With r2SCAN+rVV10, we obtain for a surface Al atom (bonded to 5 O, and to F of the adsorbate; 1.3 Å below the adsorbate-free surface's top heavy atom; one of 2 alike) beside reacted SnF4 (split into F3HOSn (with OH from the slab, on O) and F (on Al)) on hydroxylated α-Al2O3(0001) surface with 15.3 bridging OH groups per nm² (at a coverage of 0.73/nm²) (remark: other products may be lower) a distance from Al to its nearest bonded O neighbour of 1.86 Å, a longest Al–O bond length of 1.89 Å and an Al(surface)-F(adsorbate) bond distance of 1.96 Å.